First-principles data

Q: What does rVV10 give for a nanosheet of HfSnPtSe6 (R3, rhombohedral) (3-layer stack)?
A: The electron affinity χ is 5.2 eV.

Q: What does r²SCAN+SOC give for a nanosheet of Zr2NbSe6 (C2/m, monoclinic) (2-layer stack)?
A: The work function φ is 5.2 eV.

Task: estimate the HISS+SOC result for SnZn3S4 (P-43m, cubic).
Answer: hole eff. mass (directional harmonic avg.) 0.783 m0

Task: estimate the r²SCAN result for a (110)-oriented film of GaGe2Bi (approx. thickness 8 Å, Sn instead of the outermost Bi).
Answer: work function φ 4.5 eV

Q: What does r²SCAN+D3(BJ) give for the Ti4Nb3(1 1 0) surface (I4/mmm, tetragonal) (11.5 Å thin film)?
A: The average DOS within approximately ±0.2 eV of the Fermi level is 1.501 states/eV per atom.

Q: What does r²SCAN give for a (100)-oriented film of Ca2Pd2Bi (about 8 Å thick, orientation given in the ordered crystal's axes, with strontium in place of the outermost calcium) (remark: doubtful)?
A: The average DOS within approximately ±0.2 eV of the Fermi level is 0.327 states/eV per atom.

Q: What does MVS give for the (001) surface of TiVO4 (C2/m) (12.3 Å film)?
A: The magnetic moment is 0.2 μ_B/atom.

Task: estimate the r²SCAN+D3(BJ) result for O-site F in molybdenum oxide tetrachloride (I4, tetragonal) (on 1 of 4 sublattice sites).
Answer: lattice constant a 8.403 angstrom, unit-cell parameter c 3.919 angstrom, mean separation between the doped site and its nearest neighbour (NN) 2.057 angstrom and relative change in volume per atom -1.185 %